First-principles data

1. monoclinic HfO2 in P21/c, La on Hf's site next to Zr on Hf's site, net spin 2 μB at charge +1 and 1 μB at charge 0: DD-r2SCAN (remark: the host also self-traps holes; from an extrapolated curve; such barriers missed their lab check, and real ones can be far lower) classical hole trapping barrier from configuration-coordinate potential energy curves, defect charge 0 before capture 0.03 eV, Marcus-theory energy barrier to hole capture, initial charge 0 0.06 eV